With r2SCAN on HSE06 geometries, we obtain for Mg on Si's site next to N on O's site in alpha-quartz SiO2 in P3221 (charge +1, spin 1, about C1 symmetry, nucleus: Mg with 4 O at 1.84 to 2.19 Å, part of the defect, 3.49 Å from the atom with the most spin) (remark: the isotropic part lacks core polarization) an A_iso(²⁵Mg) of 0.13 MHz and an anisotropic ²⁵Mg hyperfine coupling constant b (A∥ = a + 2b) of -0.10 MHz.
Calculations on a freestanding Hf0.5Zr0.5O2 membrane with (001) faces and 6 cation layers, derived from the monoclinic P21/c polymorph (clean (1×2) slab, Hf planes alternating with Zr planes) with one-shot HSE06 on r2SCAN+rVV10 orbitals and geometries (remark: not checked against measurements) yield a surface energy σ (mean of both faces) of 1.43 J/m2, an energy difference E − Em (m: bulk monoclinic P21/c phase) of 394.7 meV per cation and a polymorph energy of the bulk from which the slab was cut, measured from the monoclinic (P21/c) bulk of 0.1 meV per cation.
Calculations on gaseous SiCl2 (name: silicon dichloride) with r2SCAN-D4//ωB97X-D3(BJ) (remark: not checked against measurements) yield a vertical electron affinity of 1.07 eV and a VDE (anion) of 1.54 eV.
With r2SCAN+SOC + Boltzmann transport with a constant mean free path, we obtain for LaNiGa2 in Cmmm (r2SCAN structure, axes a < c < b) (remark: not checked against measurements) a transverse Lorentz-force magnetoresistance Δρ/ρ (mean over three axes, B × MFP = 100 T nm) of 2.1 %, a transverse Lorentz-force magnetoresistance Δρ/ρ (mean over three axes, B × MFP = 1000 T nm) of 54 %, an orbital Δρ/ρ (B ∥ I, three-axis average, Bℓ = 100 T nm) of 1.2 % and an orbital Δρ/ρ (B ∥ I, three-axis average, Bℓ = 1000 T nm) of 26 %.
Calculations on the Be + Te system (two neutral atoms in free space) (lowest state found, classical two-body scattering using the repulsive portion of V(R), COM collision energy) with scalar-relativistic r2SCAN (remark: not checked against measurements) yield a MTCS at 100 eV of 2.55 Å², a MTCS at 300 eV of 1.38 Å², a MTCS at 1000 eV of 0.613 Å² and a MTCS at 3000 eV of 0.252 Å².
With GGA-PBEsol, we obtain for the jump of one host Si atom into a neighboring Si vacancy in Ni2Si (dinickel silicide) in Pnma, no. 62 (jump distance 3.2 Å, fractional displacement (0.42, -0.5, -0.23)) (remark: not checked against measurements) a migration barrier of 2.66 eV.
With r2SCAN+rVV10, we obtain for tetrakis(dimethylamido)hafnium adsorbed on a full inhibitor layer of HCOOH (bound by HCOOH → CHO2* + ½ H2; 6.7 per nm²) on clean (111) facet of Cu (1.48 nm² supercell) a minimum interatomic distance between Hf of the adsorbed molecule and O of the inhibitor layer of 2.31 Å, a z(Hf, precursor) − z(top heavy atom, undisturbed layer) of 3.2 Å and a net QTAIM (Bader) charge of the adsorbed species of 0.25 e.
With HSE06 ΔSCF on r2SCAN+rVV10 geometries, we obtain for a Cl atom (bonded to Hf of the surface) of reacted HfCl4 (split into Cl3Hf (on Hf and O) and Cl (on Hf)) on hydroxylated monoclinic HfO2(-111) surface (2.3 terminal OH/nm², 2.3 bridging OH/nm²) (θ = 0.76 nm⁻²) (remark: not checked against measurements; other products may be lower) a Cl 2p3/2 binding energy shift relative to Cl bonded to Hf in gas-phase HfCl4 of -3.62 eV.
Calculations on a Ga atom (bonded to 4 O at 1.80 to 1.88 Å) in Ga2O3 (amorphous) (non-defective cell, melt-quench realization 1) with r2SCAN with semicore states (remark: such values missed their lab check; a learned potential made the glass) yield a C_Q(⁷¹Ga) of 17.7 MHz.
With r2SCAN+rVV10, we obtain for non-polar orthorhombic (Pbcn) Hf0.5Zr0.5O2 with Co on 3.12% of the cation sites and compensating vacancies on 1.56% of the O sites (stress-free, one quasi-random Zr16Hf15CoO63 cell) a CN_eff(Co) of 4.7, an average bond length of Co of 2.050 Å, a CN_eff(Hf) of 5.8, an average bond length of Hf of 2.081 Å, a CN_eff(Zr) of 5.6 and an average bond length of Zr of 2.089 Å.
With r²SCAN, we obtain for a Ga atom (bonded to 4 O; to 5 O without the defect; 2.29 Å from the defect) at an O vacancy (charge +2; the missing O was bonded to 1 In, 1 Ga and 1 Zn; nearest metals Zn at 2.0 Å, Ga at 2.3 Å, In at 2.5 Å, Ga at 3.1 Å and Ga at 3.3 Å) in InGaZnO4 (amorphous) (remark: such values missed their lab check; a learned potential made the glass) a C_Q(⁷¹Ga) of 11.0 MHz and an electric field gradient asymmetry parameter of 0.45.
With transition-state theory on r2SCAN+rVV10, we obtain for the reaction HfI4 → HfI3* + I* at a full inhibitor layer of butylphosphonic acid (bound by BuPO3H2 → PC4H10O3* + ½ H2; 5.7 per nm²), less one molecule per cell, on clean (0001) facet of Ru (1.57 nm² supercell, gas pressure 10 Pa) (remark: not checked against measurements; from a constrained structure, not a true saddle; includes a rearrangement of the surface; the inhibitors move aside, over an unknown barrier; the reference layer relaxed to a lower form; the top may be a constrained point on the way into the layer; with estimated vibrations) a log10 of the net rate per site in s⁻¹ at 150 °C, ignoring competing reactions of -20.7, a log10 of the net rate per site in s⁻¹ at 250 °C, ignoring competing reactions of -17.1 and a log10 of the net rate per site in s⁻¹ at 350 °C, ignoring competing reactions of -14.7.